{"formula": "(010) MgHg2SeTe2 surface", "sg": "Cm, no. 8", "case": "9.0 Å thick film", "xc": "HSE06", "ionization energy [eV]": 5.87}
{"formula": "Cu2Al2S3Te", "sg": "C2, no. 5", "case": "substitutional antimony impurity at the tellurium site (SbTe), 1 in every 4 substituted", "xc": "PET-OMat-S (machine-learned potential)", "substitution energy [eV]": 1.32}